Computed values

VNiGe [P21/m], (001) surface, 13.4 Å film | DFT-r2SCAN | E_surf 2.59 J m-2
Sc3RuAg2 [P4/mmm], (110) surface plane, 6.9 Å thick film | DFT-PBEsol | E_surf 1.49 J m-2